Simulation summary

[HSE06 on r2SCAN geometries] amorphous InGaZnO4, O atom (bonded to 1 In and 3 Ga; 2.81 Å from the defect) at an O vacancy (charge 0; the missing O was bonded to 1 In, 1 Ga and 1 Zn; nearest metals Ga at 1.8 Å, In at 2.1 Å, Zn at 2.4 Å, Ga at 2.8 Å and Ga at 3.2 Å) (remark: such values missed their lab check; a learned potential made the glass; it may ionize in a larger cell): ¹⁷O quadrupolar coupling constant C_Q = 2.87 MHz